Computed values

DFT-LDA run on Cu1 V2 (I4/mmm) finished: density = 7.46 g/cm^3, energy above the convex hull of competing phases = 201 meV/atom, N(EF) = 1.83 per eV per atom
r2SCAN meta-GGA run on CdInPSe (R3m) finished: density = 5.15 g/cm^3, energy above the convex hull of competing phases = 19 meV/atom, cohesive energy = 2.90 eV per atom
r²SCAN+rVV10 run on SrIrSn2 (Cmcm), no spin finished: density = 8.98 g/cm^3, cohesive energy = 4.74 eV per atom, N(EF) = 0.405 per eV per atom
r2SCAN meta-GGA run on Tb2MgS4 (I-42d) finished: density = 5.43 g/cm^3, energy above the convex hull of competing phases = 83 meV/atom; vs expt.: Tb2MgS4 (MnY2S4 type): density 5.15 g/cm³ (X-ray)
r2SCAN meta-GGA run on Ta8InC4 (C2/m) finished: density = 14.35 g/cm^3, energy above the convex hull of competing phases = 99 meV/atom, cohesive energy = 7.97 eV per atom, N(EF) = 0.42 per eV per atom
r²SCAN+D4 run on SiSe (Cmc21) finished: density = 3.61 g/cm^3, energy above the convex hull of competing phases = 48 meV/atom
r²SCAN+rVV10 run on Cu1 Ga1 Mg1 Te3 (C222_1) finished: density = 5.17 g/cm^3, energy above the convex hull of competing phases = 31 meV/atom, cohesive energy = 3.27 eV per atom
r2SCAN meta-GGA run on Lu2 Pb1 Se4 (Pnma) finished: density = 7.74 g/cm^3, energy above the convex hull of competing phases = 11 meV/atom, cohesive energy = 4.76 eV per atom; vs expt.: density 7.8206 g/cm³ (orthorhombic, calculated from X-ray cell)
r2SCAN meta-GGA run on Al8 Ca1 Mn4 (I4/mmm) finished: density = 3.81 g/cm^3, energy above the convex hull of competing phases = 17 meV/atom, cohesive energy = 3.66 eV per atom, N(EF) = 0.44 per eV per atom
r2SCAN meta-GGA run on Bi1 La3 O6 (P2_1/c) finished: density = 6.55 g/cm^3, energy above the convex hull of competing phases = 99 meV/atom, cohesive energy = 6.12 eV per atom
r²SCAN+U run on Ca6 Cd1 Mn1 O8 (P4/mmm) finished: density = 4.18 g/cm^3, energy above the convex hull of competing phases = 15 meV/atom
r²SCAN+rVV10 run on CuZn2InSe4 (I-42m) finished: density = 5.56 g/cm^3, energy above the convex hull of competing phases = 5 meV/atom, cohesive energy = 3.28 eV per atom
r2SCAN meta-GGA run on Sr5Ti5O13 (P-1) finished: density = 4.89 g/cm^3, energy above the convex hull of competing phases = 57 meV/atom, cohesive energy = 6.24 eV per atom, N(EF) = 0.20 per eV per atom
r²SCAN+rVV10 run on Sb2 Th1 (P4/nmm) finished: density = 8.91 g/cm^3, energy above the convex hull of competing phases = -65 meV/atom, cohesive energy = 4.87 eV per atom, N(EF) = 0.33 per eV per atom
r²SCAN+U run on natisite-type Li2VSiO5 finished: density = 3.21 g/cm^3, energy above the convex hull of competing phases = -5 meV/atom
r2SCAN meta-GGA run on Ag1 As1 Ga2 Se2 (I-4m2) finished: density = 5.49 g/cm^3, energy above the convex hull of competing phases = 23 meV/atom, cohesive energy = 3.23 eV per atom